compound & system & method & remark & E_def,surf [eV] & adsorbate distortion energy [eV] & interaction energy between the distorted adsorbate and distorted surface [eV] & nonlocal dispersion contribution to the adsorption energy [eV] & ΔZPE of adsorption [eV] & highest-frequency harmonic mode of the adsorbate [cm^-1] \\
\hline
SbH3 adsorbed on α-cristobalite SiO2(101) with 4.9 single silanols per nm² & coverage 0.61 per nm², intact & r²SCAN+rVV10 & - & 0.00 & 0.00 & -0.26 & -0.16 & 0.03 & 1955 \\
OH on fluorinated monoclinic HfO₂(1̄11) with 18.3 F/nm² & adsorbed without dissociation, 0.76/nm² & r²SCAN+rVV10 & the surface is metastable, as it has a lower form; a bond of the surface opens & 3.74 & 0.01 & -4.65 & 0.03 & 0.16 & 3784 \\